caesium hexafluoroarsenate (CsAsF6) (R-3, rhombohedral) | r²SCAN | conduction-band effective mass: 0.91 m_e
GeSi2Sn (P3m1, trigonal), (11-20) facet, hydrogen-terminated film, 4.1 Å thick | PET-OMat-S (machine-learned potential) | surface energy referenced to the bulk and molecular H2: 0.151 J m-2
Ge3N8Si2Sn (Pm, monoclinic) | HSE06@PBE | calculated band-gap energy: 3.67 eV
A15 trivanadium silicide (Pm-3n, cubic), Zn on the Si site, x_Zn = 25% | PBEsol | lattice parameter a: 4.679 Å | mean distance between the dopant and its 12 nearest neighbours: 2.666 Å | change in average atomic volume: 1.039 %
AuCu2In2Ni (P3m1, trigonal) | MACE-MPA-0 (machine-learned potential) | elastic tensor component C44: 20.20 GPa | Poisson's ratio (Voigt–Reuss–Hill average): 0.404 | longitudinal wave velocity of the polycrystalline aggregate: 3.637 km s⁻¹ | vt (polycrystal): 1.461 km s⁻¹ | Debye temperature from elastic wave velocities: 196.1 K
AgInSTe (R3m) | SevenNet-l3i5 (machine-learned potential) (remark: without LO-TO splitting) | ω_max(Γ): 194 cm^-1
GeN8Si5 (Pm, monoclinic), neutral interstitial Li, 28-atom supercell | PBEsol | maximum host-atom displacement Δr_max: 0.212 Å
carborundum (SiC) (P-6m2, hexagonal), neutral interstitial O, 36-atom supercell, Si-rich conditions | SevenNet-l3i5 (machine-learned potential) (remark: doubtful: it includes the strain energy of another functional's geometry) | defect formation energy: -6.42 eV